formula & system & method & remark & result \\
\hline
rearranged form of amorphous SiO2 with OH, then modified (added HCl: 4.1 per nm²) & recoil ejection of SiCl2 from the surface, kick along the outward normal to the group SiCl2 as a whole, which has 2 Si-O bonds to the surface and whose Si lies 2.29 Å below the highest atom, 1.45 nm² cell at 0 K, one trajectory after a recoil of 24.4 eV, the departing fragment being the kicked atoms with any ligands that hung on them, less any that have broken away & r2SCAN molecular dynamics & a learned potential made the glass & height of the departing fragment above its starting position at 76.45 fs 3.53 Å; height of the departing fragment above its starting position at 91.45 fs 4.01 Å; height of the departing fragment above its starting position at 107.95 fs 4.50 Å \\
($\bar{1}$11) surface of monoclinic HfO$_2$, originally clean, then Cl-substituted (O replaced by 2 Cl, 3.1 per nm²) & recoil ejection of Hf from the surface, kick along the outward normal to the Hf atom, which has 5 Hf-O and 1 Hf-Cl bonds to the surface and lies 2.63 Å below the highest atom, 1.31 nm² cell at 0 K, one trajectory after a recoil of 22.56 eV, the departing fragment being the kicked atoms with any ligands that hung on them, less any that have broken away & r2SCAN molecular dynamics & may be off, as the trajectory didn't conserve energy well & height of the departing fragment above its starting position at 456.04 fs 6.51 Å \\